Calculated properties

InAlS3 [R32]
functional: GGA-PBE
m_h* (harmonic average over directions): 0.690 mₑ
VRH shear modulus G: 33.62 GPa
Young's modulus E in the Hill approximation: 88.85 GPa
elastic tensor component C11: 137.7 GPa
elastic tensor component C12: 70.19 GPa

ordered Ge0.5Sn0.5SSe, two-dimensional (2D) nanosheet, -2.4% uniaxial strain along a shortest lattice vector
functional: r²SCAN
m_h* (harmonic average over directions): 0.402 mₑ
strain energy E_s: 5.537 meV atom⁻¹
in-plane uniaxial stress (+ tensile, − compressive): -1.958 N/m

ScYAl2N4 [P4/mmm]
functional: LDA
m_h* (harmonic average over directions): 0.262 mₑ

Pb3Ti2SnO9 [Cm]
functional: GGA-PBE
m_h* (harmonic average over directions): 0.676 mₑ

LuGaAl2O6 [R3]
functional: LAK
remark: doubtful
m_h* (harmonic average over directions): 3.140 mₑ

LiBiV4O12 [P-1], at 7.5 GPa
functional: LAK
m_h* (harmonic average over directions): 0.887 mₑ

ordered Ga0.2Al0.8As [Imm2]
functional: LDA
m_h* (harmonic average over directions): 0.209 mₑ

8H-SiC, +1.5% biaxial strain in the (0001) plane
functional: GGA-PBE
m_h* (harmonic average over directions): 0.500 mₑ
strain energy E_s: 7.472 meV atom⁻¹
⟨σ_∥⟩ (tension positive): 8.123 GPa
measured: unstrained SiC (4H, P63mc): hole mass 1 m_e (density-of-states)

MgZnSe2 [Cm]
functional: GGA-PBEsol
m_h* (harmonic average over directions): 0.365 mₑ

ordered Mg0.2Cd0.2Zn0.6O [R3m]
functional: GGA-PBE
m_h* (harmonic average over directions): 0.607 mₑ

ordered ZrGe0.5Si0.5O4 [P3], +0.75% uniaxial strain along [11-20]
functional: GGA-PBEsol
m_h* (harmonic average over directions): 2.232 mₑ
strain energy E_s: 0.140 meV atom⁻¹
uniaxial stress (tension positive): 0.349 GPa

γ-CuI [F-43m], -2.25% biaxial strain in the (111) plane, other dimensions held
functional: GFN1-xTB (tight binding)
m_h* (harmonic average over directions): 0.707 mₑ
strain energy E_s: 12.17 meV atom⁻¹
⟨σ_∥⟩ (tension positive): -3.063 GPa
measured: unstrained CuI (γ, F-43m): hole mass 1.4 m_e